DFT results

Task: estimate the r2SCAN ΔSCF on r2SCAN+rVV10 geometries result for a Cl atom (in AlCl2; bonded to Al; accepting an H bond from O; one of 2 alike) of the adsorbed product of the step O-H* + AlCl3 → O-AlCl2* + HCl on (101) face of alpha-cristobalite SiO2 carrying 4.9 hydroxyls per square nanometre as single silanols (coverage 0.61 per nm²) (remark: its lab check passed, but had no case like this; the product may have lower forms).
Answer: core-level Cl 2p3/2 binding energy (from the vacuum level of the adsorbate-free surface, calibrated to one measured line) 205.12 eV

Task: estimate the r2SCAN ΔSCF on r2SCAN+rVV10 geometries result for a Cl atom (in CH3AlCl; bonded to Al) of reacted AlMe2Cl (split into CH3AlCl (on O) and CH3 (on O)) on bare amorphous InGaZnO4 (coverage 0.86 per nm²) (remark: its lab check passed, but had no case like this; one small patch, and a learned potential made the glass; other products may be lower).
Answer: core-level Cl 2p3/2 binding energy (from the vacuum level of the adsorbate-free surface, calibrated to one measured line) 204.66 eV

Q: What does HSE06 ΔSCF on r2SCAN+rVV10 geometries give for a Cl atom (bonded to Hf, and to Mg of the surface; one of 4 alike) of intact adsorbed HfCl4 on clean MgO(100) (coverage 0.71 per nm²) (remark: its lab check passed, but had no case like this; a bond of the surface opens)?
A: The core-level Cl 2p3/2 binding energy (from the vacuum level of the adsorbate-free surface, calibrated to one measured line) is 203.49 eV.

Task: estimate the PBEsol ΔSCF on r2SCAN+rVV10 geometries result for a Cl atom (in Cl5Si2; bonded to Si; Cl-Si 2.07 Å) of reacted Si2Cl6 (split into Cl5Si2 (on Cu) and Cl (on Cu)) on pristine copper (111) substrate (coverage 1.14 per nm²) (remark: its lab check passed, but had no case like this; other products may be lower).
Answer: core-level Cl 2p3/2 binding energy (from the Fermi level, calibrated to one measured line) 199.57 eV

Task: estimate the r2SCAN ΔSCF on r2SCAN+rVV10 geometries result for a Cl atom (bonded to Mo) of intact adsorbed MoOCl4 on clean NiAl(110) (coverage 1.08 per nm²) (remark: its lab check passed, but had no case like this; may be in another magnetic state; at best metastable, as a reacted form is lower; a charge-transfer final state, so the main line may lie higher).
Answer: core-level Cl 2p3/2 binding energy (from the Fermi level, calibrated to one measured line) 197.48 eV

Q: What does r2SCAN ΔSCF on r2SCAN+rVV10 geometries give for a Cl atom (bonded to Mo; accepting an H bond from O) of intact adsorbed MoOCl4 on (0001)-oriented α-Al2O3 with its surface hydroxylated to 15.3 bridging OH per nm² (coverage 0.73 per nm²) (remark: its lab check passed, but had no case like this; a bond of the surface opens; less sure, as electrons probably drifted into a level that the hole pulls down)?
A: The core-level Cl 2p3/2 binding energy (from the vacuum level of the adsorbate-free surface, calibrated to one measured line) is 202.29 eV.

Task: estimate the r2SCAN ΔSCF on r2SCAN+rVV10 geometries result for a Cl atom (in BCl2; bonded to B; one of 2 alike) of the adsorbed product of the step Si-H* + BCl3 → Si-BCl2* + HCl on H-terminated Si(100)-(2×1) (one H per dimer atom) (coverage 0.85 per nm²) (remark: its lab check passed, but had no case like this; the product may have lower forms).
Answer: core-level Cl 2p3/2 binding energy (from the vacuum level of the adsorbate-free surface, calibrated to one measured line) 204.71 eV

Task: estimate the r2SCAN ΔSCF on r2SCAN+rVV10 geometries result for a Cl atom (in Cl3Hf; bonded to Hf, and to Ga of the surface; one of 2 alike) of the adsorbed product of the step HfCl4 → HfCl3* + Cl* on clean (010) surface of β-Ga2O3 (coverage 0.73 per nm²) (remark: its lab check passed, but had no case like this; the surface is metastable, as it has a lower form; the product may have lower forms).
Answer: core-level Cl 2p3/2 binding energy (from the vacuum level of the adsorbate-free surface, calibrated to one measured line) 205.31 eV

Q: What does r2SCAN ΔSCF on r2SCAN+rVV10 geometries give for a Cl atom (bonded to Ti of the surface) of reacted SiCl4 (split into Cl3Si (on Si and Ti) and Cl (on Ti)) on clean (001)-oriented C54 TiSi2 surface (coverage 0.64 per nm²) (remark: its lab check passed, but had no case like this; the thin slab distorts; the surface is metastable, as it has a lower form; other products may be lower)?
A: The core-level Cl 2p3/2 binding energy (from the Fermi level, calibrated to one measured line) is 198.07 eV.

Task: estimate the r2SCAN ΔSCF on r2SCAN+rVV10 geometries result for a Cl atom (in Cl5Si2; bonded to Si; one of 5 alike) of reacted Si2Cl6 (split into Cl5Si2 (on O) and Cl (with no bond to the surface)) on HfO2 (amorphous, 6.7 surface OH per nm²) (coverage 0.84 per nm²) (remark: its lab check passed, but had no case like this; one small patch, and a learned potential made the glass; other products may be lower).
Answer: core-level Cl 2p3/2 binding energy (from the vacuum level of the adsorbate-free surface, calibrated to one measured line) 204.75 eV

Q: What does PBEsol ΔSCF on r2SCAN+rVV10 geometries give for a Cl atom (bonded to Hf, and to 3 Mo of the surface; one of 2 alike) of intact adsorbed HfCp2Cl2 on pristine molybdenum (110) substrate (coverage 0.89 per nm²) (remark: its lab check passed, but had no case like this; at best metastable, as a reacted form is lower)?
A: The core-level Cl 2p3/2 binding energy (from the Fermi level, calibrated to one measured line) is 199.90 eV.

Q: What does r2SCAN ΔSCF on r2SCAN+rVV10 geometries give for a Cl atom (bonded to Mo) of intact adsorbed MoCl5 on pristine iridium (111) substrate (coverage 0.98 per nm²) (remark: its lab check passed, but had no case like this; may be in another magnetic state; a charge-transfer final state, so the main line may lie higher)?
A: The core-level Cl 2p3/2 binding energy (from the Fermi level, calibrated to one measured line) is 197.01 eV.

Task: estimate the RPBE ΔSCF on r2SCAN+rVV10 geometries result for a Cl atom (bonded to 3 W of the surface) of the adsorbed product of the step MoOCl4 → MoOCl3* + Cl* on pristine tungsten (110) substrate (coverage 0.88 per nm²) (remark: its lab check passed, but had no case like this; not fully relaxed in its magnetic state; the product may have lower forms).
Answer: core-level Cl 2p3/2 binding energy (from the Fermi level, calibrated to one measured line) 199.60 eV

Task: estimate the r2SCAN ΔSCF on r2SCAN+rVV10 geometries result for a Cl atom (in ClMoO2; bonded to Mo) of the adsorbed product of the step MoO2Cl2 → MoO2Cl* + Cl* on pristine platinum (111) substrate (coverage 0.94 per nm²) (remark: its lab check passed, but had no case like this; the program warned about the relaxation's electronic state; the product may have lower forms).
Answer: core-level Cl 2p3/2 binding energy (from the Fermi level, calibrated to one measured line) 198.21 eV

Task: estimate the PBEsol ΔSCF on r2SCAN+rVV10 geometries result for a Cl atom (bonded to Si, and to Ti of the surface; one of 2 alike) of intact adsorbed SiH2Cl2 on clean TiN(100) (coverage 0.86 per nm²) (remark: its lab check passed, but had no case like this; at best metastable, as a reacted form is lower).
Answer: core-level Cl 2p3/2 binding energy (from the Fermi level, calibrated to one measured line) 199.78 eV

Task: estimate the PBEsol ΔSCF on r2SCAN+rVV10 geometries result for a Cl atom (bonded to Hf; accepting an H bond from N; one of 4 alike) of intact adsorbed HfCl4 on AlN(0001), with NH2 on three in four of the top Al atoms and NH3 on the rest (coverage 1.00 per nm²) (remark: its lab check passed, but had no case like this; the slab has an unscreened polarization field; the slab's own field lowers the top's lines by roughly 0.55 eV against the substrate's).
Answer: core-level Cl 2p3/2 binding energy (from the vacuum level of the adsorbate-free surface, calibrated to one measured line) 201.61 eV